Computed values

crystal, space group, system, functional, remark, specific surface energy [J/m^2]
LaAlSi (lanthanum aluminum silicide), #187, (11-22) surface, r2SCAN meta-GGA, -, 1.1
delta-TaN, Fm-3m, (311) surface, r2SCAN+rVV10, perhaps lowered by a distortion, 1.6
intermetallic SrCaPt (110), #216, -, r2SCAN+rVV10, -, 0.8
intermetallic LaScAu (101), #62, -, r2SCAN meta-GGA, -, 1.0